Within scalar-relativistic MP2, an isolated pair of neutral P and Lu atoms (lowest electronic state found, head-on collision, by centre-of-mass energy) (remark: not checked against measurements) is found to have a distance of closest approach (at 1000 eV) of 0.566 Å. Within scalar-relativistic r2SCAN, the Ni + I system (two neutral atoms in free space) (b = 0 trajectory on the lowest electronic state found, as a function of relative translational energy) (remark: not checked against measurements) is found to have a distance of closest approach (at 1000 eV) of 0.629 Å and a distance of closest approach (at 3000 eV) of 0.453 Å. Within scalar-relativistic PBE0, the As + Kr system (two neutral atoms in free space) (b = 0 trajectory on the lowest electronic state found, as a function of relative translational energy) (remark: not checked against measurements) is found to have a distance of closest approach (at 1000 eV) of 0.613 Å and a distance of closest approach (at 3000 eV) of 0.4271 Å. an isolated pair of neutral Nb and Au atoms (lowest electronic state found, head-on collision, by centre-of-mass energy) was studied in scalar-relativistic MP2 (remark: not checked against measurements), where its distance of closest approach (at 1 eV) equals 1.920 Å, its distance of closest approach (at 3 eV) equals 1.840 Å, its distance of closest approach (at 10 eV) equals 1.669 Å, its distance of closest approach (at 30 eV) equals 1.457 Å, its distance of closest approach (at 100 eV) equals 1.199 Å and its distance of closest approach (at 300 eV) equals 0.966 Å. Within scalar-relativistic MP2, an isolated pair of neutral Cr and Ir atoms (lowest electronic state found, head-on collision, by centre-of-mass energy) (remark: not checked against measurements) is found to have a distance of closest approach (at 300 eV) of 0.848 Å, a distance of closest approach (at 1000 eV) of 0.639 Å and a distance of closest approach (at 3000 eV) of 0.4607 Å. Within scalar-relativistic LDA, the F + Nb system (two neutral atoms in free space) (b = 0 trajectory on the lowest electronic state found, as a function of relative translational energy) (remark: not checked against measurements) is found to have a distance of closest approach (at 1000 eV) of 0.4508 Å and a distance of closest approach (at 3000 eV) of 0.2952 Å. the Br–Br pair (neutral atoms, isolated) (b = 0 trajectory on the lowest electronic state found, as a function of relative translational energy) was studied in scalar-relativistic r2SCAN (remark: not checked against measurements), where its distance of closest approach (at 1000 eV) equals 0.616 Å and its distance of closest approach (at 3000 eV) equals 0.431 Å. Within scalar-relativistic LDA, the Li + Fe system (two neutral atoms in free space) (b = 0 trajectory on the lowest electronic state found, as a function of relative translational energy) (remark: not checked against measurements) is found to have a distance of closest approach (at 1000 eV) of 0.2589 Å and a distance of closest approach (at 3000 eV) of 0.149 Å. Within scalar-relativistic r2SCAN, an isolated pair of neutral Sr and Ta atoms (lowest electronic state found, head-on collision, by centre-of-mass energy) (remark: not checked against measurements; lacks spin-orbit coupling, which matters here) is found to have a distance of closest approach (at 1 eV) of 2.147 Å, a distance of closest approach (at 3 eV) of 1.975 Å, a distance of closest approach (at 10 eV) of 1.727 Å, a distance of closest approach (at 30 eV) of 1.473 Å and a distance of closest approach (at 100 eV) of 1.185 Å. Within scalar-relativistic MP2, an isolated pair of neutral Sn and Pb atoms (lowest electronic state found, head-on collision, by centre-of-mass energy) (remark: not checked against measurements; lacks spin-orbit coupling, which matters here) is found to have a distance of closest approach (at 1 eV) of 2.082 Å, a distance of closest approach (at 3 eV) of 1.974 Å, a distance of closest approach (at 10 eV) of 1.782 Å, a distance of closest approach (at 30 eV) of 1.554 Å and a distance of closest approach (at 100 eV) of 1.283 Å. Within scalar-relativistic Hartree-Fock, the N + Bi system (two neutral atoms in free space) (b = 0 trajectory on the lowest electronic state found, as a function of relative translational energy) (remark: not checked against measurements) is found to have a distance of closest approach (at 1000 eV) of 0.4926 Å and a distance of closest approach (at 3000 eV) of 0.3276 Å. Within scalar-relativistic PBE0, the Ge–Ge pair (neutral atoms, isolated) (b = 0 trajectory on the lowest electronic state found, as a function of relative translational energy) (remark: not checked against measurements) is found to have a distance of closest approach (at 1 eV) of 1.746 Å, a distance of closest approach (at 3 eV) of 1.653 Å, a distance of closest approach (at 10 eV) of 1.475 Å, a distance of closest approach (at 30 eV) of 1.259 Å, a distance of closest approach (at 100 eV) of 1.005 Å and a distance of closest approach (at 300 eV) of 0.799 Å. the He + Zr system (two neutral atoms in free space) (b = 0 trajectory on the lowest electronic state found, as a function of relative translational energy) was studied in scalar-relativistic ωB97M-V (remark: not checked against measurements), where its distance of closest approach (at 1 eV) equals 1.705 Å, its distance of closest approach (at 3 eV) equals 1.447 Å, its distance of closest approach (at 10 eV) equals 1.175 Å, its distance of closest approach (at 30 eV) equals 0.912 Å, its distance of closest approach (at 100 eV) equals 0.641 Å and its distance of closest approach (at 300 eV) equals 0.4411 Å. Within scalar-relativistic MP2, the He + As system (two neutral atoms in free space) (b = 0 trajectory on the lowest electronic state found, as a function of relative translational energy) (remark: not checked against measurements) is found to have a distance of closest approach (at 1000 eV) of 0.2316 Å and a distance of closest approach (at 3000 eV) of 0.1319 Å. Within scalar-relativistic MP2, the O + I system (two neutral atoms in free space) (b = 0 trajectory on the lowest electronic state found, as a function of relative translational energy) (remark: not checked against measurements) is found to have a distance of closest approach (at 1 eV) of 1.496 Å, a distance of closest approach (at 3 eV) of 1.438 Å, a distance of closest approach (at 10 eV) of 1.317 Å, a distance of closest approach (at 30 eV) of 1.154 Å, a distance of closest approach (at 100 eV) of 0.931 Å and a distance of closest approach (at 300 eV) of 0.695 Å. Within scalar-relativistic ωB97M-V, the Cu + Os system (two neutral atoms in free space) (b = 0 trajectory on the lowest electronic state found, as a function of relative translational energy) (remark: not checked against measurements; lacks spin-orbit coupling, which matters here) is found to have a distance of closest approach (at 1 eV) of 1.879 Å, a distance of closest approach (at 3 eV) of 1.768 Å, a distance of closest approach (at 10 eV) of 1.570 Å, a distance of closest approach (at 30 eV) of 1.339 Å and a distance of closest approach (at 100 eV) of 1.086 Å. the Na + Ba system (two neutral atoms in free space) (b = 0 trajectory on the lowest electronic state found, as a function of relative translational energy) was studied in scalar-relativistic PBE0 (remark: not checked against measurements), where its distance of closest approach (at 1 eV) equals 2.612 Å, its distance of closest approach (at 3 eV) equals 2.170 Å, its distance of closest approach (at 10 eV) equals 1.742 Å, its distance of closest approach (at 30 eV) equals 1.387 Å, its distance of closest approach (at 100 eV) equals 1.022 Å and its distance of closest approach (at 300 eV) equals 0.769 Å. the Si + K system (two neutral atoms in free space) (b = 0 trajectory on the lowest electronic state found, as a function of relative translational energy) was studied in scalar-relativistic MP2 (remark: not checked against measurements), where its distance of closest approach (at 1000 eV) equals 0.4306 Å and its distance of closest approach (at 3000 eV) equals 0.2675 Å. Within scalar-relativistic MP2, the Ti + I system (two neutral atoms in free space) (b = 0 trajectory on the lowest electronic state found, as a function of relative translational energy) (remark: not checked against measurements) is found to have a distance of closest approach (at 30 eV) of 1.450 Å, a distance of closest approach (at 100 eV) of 1.146 Å, a distance of closest approach (at 300 eV) of 0.871 Å, a distance of closest approach (at 1000 eV) of 0.613 Å and a distance of closest approach (at 3000 eV) of 0.4282 Å. an isolated pair of neutral Ir and Hg atoms (lowest electronic state found, head-on collision, by centre-of-mass energy) was studied in scalar-relativistic Hartree-Fock (remark: not checked against measurements), where its distance of closest approach (at 300 eV) equals 1.035 Å, its distance of closest approach (at 1000 eV) equals 0.789 Å and its distance of closest approach (at 3000 eV) equals 0.594 Å. the B + Cu system (two neutral atoms in free space) (b = 0 trajectory on the lowest electronic state found, as a function of relative translational energy) was studied in scalar-relativistic CCSD(T) (remark: not checked against measurements), where its distance of closest approach (at 1 eV) equals 1.381 Å, its distance of closest approach (at 3 eV) equals 1.296 Å, its distance of closest approach (at 10 eV) equals 1.124 Å, its distance of closest approach (at 30 eV) equals 0.910 Å, its distance of closest approach (at 100 eV) equals 0.688 Å and its distance of closest approach (at 300 eV) equals 0.508 Å. an isolated pair of neutral V and La atoms (lowest electronic state found, head-on collision, by centre-of-mass energy) was studied in scalar-relativistic PBE0 (remark: not checked against measurements), where its distance of closest approach (at 1 eV) equals 1.811 Å, its distance of closest approach (at 3 eV) equals 1.718 Å, its distance of closest approach (at 10 eV) equals 1.554 Å, its distance of closest approach (at 30 eV) equals 1.351 Å, its distance of closest approach (at 100 eV) equals 1.089 Å and its distance of closest approach (at 300 eV) equals 0.856 Å. Within scalar-relativistic LDA, an isolated pair of neutral F and Au atoms (lowest electronic state found, head-on collision, by centre-of-mass energy) (remark: not checked against measurements) is found to have a distance of closest approach (at 1 eV) of 1.459 Å, a distance of closest approach (at 3 eV) of 1.412 Å, a distance of closest approach (at 10 eV) of 1.303 Å, a distance of closest approach (at 30 eV) of 1.147 Å, a distance of closest approach (at 100 eV) of 0.930 Å and a distance of closest approach (at 300 eV) of 0.718 Å. an isolated pair of neutral Ar and I atoms (lowest electronic state found, head-on collision, by centre-of-mass energy) was studied in scalar-relativistic Hartree-Fock (remark: not checked against measurements), where its distance of closest approach (at 1 eV) equals 2.641 Å, its distance of closest approach (at 3 eV) equals 2.272 Å, its distance of closest approach (at 10 eV) equals 1.868 Å, its distance of closest approach (at 30 eV) equals 1.510 Å, its distance of closest approach (at 100 eV) equals 1.171 Å and its distance of closest approach (at 300 eV) equals 0.867 Å. Within scalar-relativistic CCSD(T), the In + Bi system (two neutral atoms in free space) (b = 0 trajectory on the lowest electronic state found, as a function of relative translational energy) (remark: not checked against measurements) is found to have a distance of closest approach (at 300 eV) of 1.041 Å. Within scalar-relativistic MP2, the B + Na system (two neutral atoms in free space) (b = 0 trajectory on the lowest electronic state found, as a function of relative translational energy) (remark: not checked against measurements) is found to have a distance of closest approach (at 1000 eV) of 0.2343 Å and a distance of closest approach (at 3000 eV) of 0.1268 Å. the Na + Au system (two neutral atoms in free space) (b = 0 trajectory on the lowest electronic state found, as a function of relative translational energy) was studied in scalar-relativistic Hartree-Fock (remark: not checked against measurements), where its distance of closest approach (at 1 eV) equals 1.990 Å, its distance of closest approach (at 3 eV) equals 1.821 Å, its distance of closest approach (at 10 eV) equals 1.564 Å, its distance of closest approach (at 30 eV) equals 1.300 Å, its distance of closest approach (at 100 eV) equals 1.017 Å and its distance of closest approach (at 300 eV) equals 0.772 Å. Within scalar-relativistic r2SCAN, the Co + Sr system (two neutral atoms in free space) (b = 0 trajectory on the lowest electronic state found, as a function of relative translational energy) (remark: not checked against measurements; r2SCAN's free Co atom has a configuration that isn't the lowest in CCSD(T)) is found to have a distance of closest approach (at 1 eV) of 1.793 Å, a distance of closest approach (at 3 eV) of 1.633 Å, a distance of closest approach (at 10 eV) of 1.439 Å, a distance of closest approach (at 30 eV) of 1.240 Å and a distance of closest approach (at 100 eV) of 1.003 Å. Within scalar-relativistic CCSD(T), the Os + Bi system (two neutral atoms in free space) (b = 0 trajectory on the lowest electronic state found, as a function of relative translational energy) (remark: not checked against measurements) is found to have a distance of closest approach (at 300 eV) of 1.054 Å. the In + Ba system (two neutral atoms in free space) (b = 0 trajectory on the lowest electronic state found, as a function of relative translational energy) was studied in scalar-relativistic PBE0 (remark: not checked against measurements), where its distance of closest approach (at 1000 eV) equals 0.738 Å and its distance of closest approach (at 3000 eV) equals 0.532 Å. the Al + I system (two neutral atoms in free space) (b = 0 trajectory on the lowest electronic state found, as a function of relative translational energy) was studied in scalar-relativistic r2SCAN (remark: not checked against measurements), where its distance of closest approach (at 1 eV) equals 1.867 Å, its distance of closest approach (at 3 eV) equals 1.790 Å, its distance of closest approach (at 10 eV) equals 1.619 Å, its distance of closest approach (at 30 eV) equals 1.374 Å, its distance of closest approach (at 100 eV) equals 1.051 Å and its distance of closest approach (at 300 eV) equals 0.795 Å. Within scalar-relativistic ωB97M-V, an isolated pair of neutral Pd and Xe atoms (lowest electronic state found, head-on collision, by centre-of-mass energy) (remark: not checked against measurements) is found to have a distance of closest approach (at 1 eV) of 2.134 Å, a distance of closest approach (at 3 eV) of 1.975 Å, a distance of closest approach (at 10 eV) of 1.746 Å, a distance of closest approach (at 30 eV) of 1.504 Å, a distance of closest approach (at 100 eV) of 1.230 Å and a distance of closest approach (at 300 eV) of 0.987 Å.